crystal, symmetry, system, method, remark, result
α-quartz SiO2, P3221, "Hf on Si's site next to S on O's site, charge -1, spin 1/2, about C1 symmetry, nucleus: O with 2 Si at 1.59 to 1.64 Å, 3.82 Å from the atom with the most spin", HSE06, this charge is never the stable one, p-orbital spin population in the atom's PAW sphere 0.017 electrons
neutral complex [Hf(C₆H₁₀NO₄)(OH)(H₂O)₂] in water, -, "distorted capped trigonal prismatic, singlet, ligand bound by 2 alcohol O, 1 amine N and 1 carboxyl O; ligand, in any protonation state: bicinate", B3LYP-D4/C-PCM with no outer waters, -, highest ν_harm 3836 1/cm
a-In–Ga–Zn–O with cation ratio In:Ga:Zn = 10:1:1, -, "O atom (bonded to 3 In; to 4 In without the defect; 3.91 Å from the defect) at interstitial H (charge +1; as a hydroxyl; nearest metals In at 2.4 Å, In at 2.6 Å, In at 2.7 Å, In at 2.8 Å and In at 3.1 Å)", LAK on r2SCAN geometries, such values missed their lab check; a learned potential made the glass, ¹⁷O quadrupolar coupling constant C_Q 3.49 MHz
the transition state of the gas-phase ligand exchange RhF6 + In(CH3)3 → Rh(CH3)F5 + In(CH3)2F, -, "quartet path, step 2 of 2", ωB97X-D3(BJ), -, imaginary frequency ν‡ (absolute value) 146 1/cm; length of the additional F-In bond between the two reactants 2.11 Å; order of the additional fluorine-indium bond between the two reacting species from Mayer analysis 0.37; overall charge on the first reactant's atoms by Hirshfeld (stockholder) partitioning -0.80 e; N_α − N_β on the first reactant fragment 1.16
monoclinic HfO2, P21/c, "Y on Hf's site next to interstitial Cu, charge -1, spin 1/2, about C1 symmetry, nucleus: O with 1 Cu at 1.97 Å and 3 Hf at 2.12 to 2.16 Å, 1.97 Å from the atom with the most spin", PBEsol on HSE06 geometries, this charge is never the stable one, ¹⁷O A_iso -25.7 MHz; anisotropic ¹⁷O hyperfine coupling constant b (A∥ = a + 2b) -11.8 MHz; ¹⁷O nuclear quadrupole coupling e²Qq/h -2.04 MHz; spin density integrated over the atom's Voronoi cell 0.074 electrons
anatase TiO2 with 2 Y for Ti and 1 O vacancy in 24 formula units, -, "lowest arrangement found, stress-free, space group Pm, the ideal anatase cell's axes a ≤ b", LDA, not checked against measurements, unit cell parameter a 3.758 Å; lattice parameter b 3.759 Å; cell parameter along the c axis 9.732 Å; unit-cell volume per formula unit (V/Z) 34.37 Å^3
HfO₂/SiO₂/Si(001), -, added S atom (bonded to 1 H at 1.34 Å and 1 Si at 2.13 Å with an angle of 97°; 0.4 Å into the amorphous SiO2 from the Si/SiO2 interface at the channel's upper face) at a Si dangling bond (backed by two Si and one O) with added SH (charge 0; at the Si/SiO2 interface at the channel's upper face) in a stack, PBEsol ΔSCF on HSE06 geometries, atoms' shifts narrowly missed their lab check; one small model of the interface, "S 2p3/2 BE (vs. Si VBM, calibrated to one measured peak) 162.23 eV"
Cu diffusion along the coincidence interface of Ru(0001) with Ti(0001), -, "heterointerface cell of 16:13 surface cells at 13.9°, Ti lattice strained to fit by 2.2% and 2.2%", PBEsol, the same calculation in r2SCAN missed its lab check; an idealized interface, energy penalty for substitutional occupancy by Cu relative to its most stable state there 0.00 eV
single Se atom interacting with a perfect free-standing monolayer of 1H-MoS₂, -, landing-site geometry, r2SCAN+rVV10, within the noise, harmonic frequency of the adsorbate's 2nd highest mode (frozen substrate) 64 1/cm; 3rd highest harmonic normal-mode frequency of the guest with all host atoms frozen 61 1/cm
reaction Ir(cod)(Cp)* + O* → Ir(cyclo[CCHCHCHCH])(cod)* + OH* on Ir(211) precovered with 7.7 O per nm², -, "1.82 nm² cell, cod: 1,5-cyclooctadiene", r2SCAN+rVV10//rev-vdW-DF2, "the same calculation in rev-vdW-DF2 missed its lab check on clean surfaces' barriers; the barrier may be too low, as DFT didn't follow the whole path", ΔE‡ from the separately adsorbed reactants 0.78 eV
O_N-doped cubic BN (F-43m) at 1.56% N-site occupancy (1.3×10^21 cm^-3), -, "periodic neutral impurities, r2SCAN lattice of the undoped host, spin-orbit coupling neglected", r2SCAN, not checked against measurements, "E_V(doped) − E_V(undoped) with the host cores aligned -0.053 eV; Bloch character retained by the valence band edge 98 %; fraction of the valence band edge state on oxygen 0.6 %; change in CBM energy due to doping, with the host atom cores as reference -0.097 eV; band-unfolding weight of the CBM state 97 %; CBM weight on O 2.0 %"
"a single Y adatom on diamond(111), with one H on each top C atom", -, -, r2SCAN+rVV10, this method missed its lab check on barriers, lowest-barrier direction's hop activation energy 0.002 eV
"NH₂/NH-terminated β-Si₃N₄(0001) (6.0 and 6.0 nm⁻², respectively)", -, "reaction N-H* + TiCp(NMe2)3 → N-Ti(C5H5)(NMe2)2* + HNMe2 (first ligand exchange), 1.50 nm² surface cell", r2SCAN+rVV10, -, vacuum-aligned highest occupied eigenvalue of the initial slab -4.24 eV; lowest unoccupied eigenvalue of the slab prior to the step (E_vac = 0) -0.54 eV; change in outward dipole moment per cell from the initial surface to the transition state 0.19 e Å; transition-state Hirshfeld charge of the reacting hydrogen atom 0.05 e
α-PbO₂-type TiO₂ supercell (12 formula units) containing 1 Sr on the Ti sublattice and 1 oxygen vacancy, -, "most stable arrangement identified, cell fully relaxed at 0 GPa", r2SCAN+rVV10, this method missed its lab check; the rutile cell is probably only metastable; the rutile cell is partly reconstructed; the rutile cell can't hold a distortion that may lower it; the α-PbO2-type cell is partly reconstructed; these methods wrongly put other TiO2 phases below rutile; the α-PbO2-type cell's phonons weren't tested, E − E_rutile -22.8 meV per formula unit
the product complex of the gas-phase abstraction TiBr4 + GeH3 → TiBr3 + GeH3Br, -, doublet, PBE0-D3(BJ)//ωB97X-D3(BJ), not checked against measurements, ΔH(298 K) relative to separated reactants -104.6 kJ/mol
the reaction Ni(CH2CHCH2)2* → Ni(CH2CHCH2)(CH2CHCH)* + H* on Ni-terminated δ-Ni2Si(100) (axes b < a < c) precovered with 22.9 Ni per nm², -, 1.05 nm² cell, harmonic transition-state theory on RPBE//rev-vdW-DF2, "the program warned about an electronic state; may be too fast, as any rise to the separated fragments isn't counted", log10 of the reactive sticking probability at 300 °C 0.0
"monoclinic Hf₀.₅Zr₀.₅O₂, space group P21/c, doped with terbium (18.8% of cation sites) and containing 4.69% compensating oxygen vacancies", -, "0 GPa, Hf₁₃Zr₁₃Tb₆O₆₁ quasirandom supercell, single configuration", PBEsol, -, "one third of the trace of the static dielectric tensor at fixed strain 18.7; lowest eigenvalue of the clamped static dielectric tensor 16.5; intermediate principal low-frequency dielectric constant at constant strain, ionic plus electronic 19.3; largest eigenvalue of the static dielectric tensor at fixed strain 20.4"
beta-Ga2O3, C2/m, "Mg on Ga's site next to interstitial Ga, in its lowest form at each charge", r2SCAN, not checked against measurements, "Ω_rel for q = +2 with E_F at the valence-band maximum 11.0 Å^3; relaxation volume of the defect with charge +2, electron chemical potential at the CBM 25.4 Å^3; slope of defect formation energy vs. (001) biaxial tensile strain, charge state +2, Fermi level at VBM -43 meV/%; ∂E_form/∂ε for [100] uniaxial loading with free lateral relaxation, tensile strain positive, charge +2, Fermi energy at the VBM -48 meV/%"
Σ5 (210)[001] symmetric tilt coincidence-site-lattice boundary in CsCl-type RuAl with W occupying the Al site, -, "substituted for Al where the boundary is most open, one solute atom per 1.19 nm² of grain boundary", r2SCAN, not checked against measurements, ΔE_seg from a substitutional site in bulk RuAl (negative = attractive) 0.17 eV
"initially bare Ta(110), after adsorbing 6.5 Cl per nm²", -, "removal of one surface atom as TaCl3(g), 0.92 nm² cell", RPBE//r2SCAN+rVV10, not checked against measurements; an upper bound, "energy cost of removal at the easiest site found, with any ligands abstracted from the surface 6.42 eV"
ordered Hf₀.₅Zr₀.₅O₂, No. 7, "W_Hf–N_O center, polar orthorhombic phase, Hf and Zr in alternate (001) planes, charge -1, spin 1, on the O site with 2 Hf and 2 Zr at a mean 2.19 Å, about C1 symmetry, nucleus: N with 1 W at 2.05 Å, 2 Zr at 2.09 to 2.18 Å and 1 Hf at 2.19 Å, part of the defect, 2.05 Å from the atom with the most spin", HSE06, -, a_iso(¹⁴N) -1.74 MHz; nitrogen-14 anisotropic hyperfine parameter (A∥ − a)/2 -1.06 MHz; C_Q(¹⁴N) 1.22 MHz; asymmetry parameter η 0.32; spin density integrated over the atom's Voronoi cell 0.069 electrons; spin-up minus spin-down s occupation in the atom's PAW sphere -0.001 electrons
MgO, Fm-3m, "Ga on Mg's site next to Li on Mg's site, charge -1, spin 1/2, about C2v symmetry, nucleus: O with 5 Mg at 2.05 to 2.12 Å and 1 Ga at 2.18 Å, 2.18 Å from the atom with the most spin, mean of 2 alike", DD-PBE0 on HSE06 geometries, this charge is never the stable one, ¹⁷O A_iso -124 MHz; anisotropic ¹⁷O hyperfine coupling constant b (A∥ = a + 2b) -11.1 MHz; ¹⁷O nuclear quadrupole coupling e²Qq/h -1.01 MHz; spin density integrated over the atom's Voronoi cell 0.077 electrons
"Si(001)-2×1 with an P top layer, adsorbate-free", -, "neutral Sb atom on Si's site, 2.36 nm² surface cell", r2SCAN+rVV10, "a carrier lies partly on the slab's underside; a state is metallic, and so sensitive to the k-mesh", mean length of the Sb atom's bonds to the host (in the fourth atomic layer (between the dimer rows)) 2.59 Å; mean length of the Sb atom's bonds to the host (in the sixth atomic layer) 2.56 Å; mean length of the Sb atom's bonds to the host (in the ninth atomic layer) 2.56 Å
tetragonal barium metatitanate, -, vanadium dopant on a Ba site, r2SCAN with HSE06 band edges, the perfect host is probably unstable at 0 K; less sure for a partly filled d or f shell; the host's gap is unsure; this method missed its lab check, (+3/+1) level relative to the valence band maximum 1.93 eV; (+3/+1) level's depth below the conduction band minimum 1.38 eV; (+1/0) level relative to the valence band maximum 3.13 eV; (+1/0) level's depth below the conduction band minimum 0.18 eV